Simulation summary

We ran mBEEF on Bi$_{2}$Ca$_{4}$O$_{2}$Sr (space group Pmm2) and found that its formation enthalpy is -1.88 eV atom⁻¹.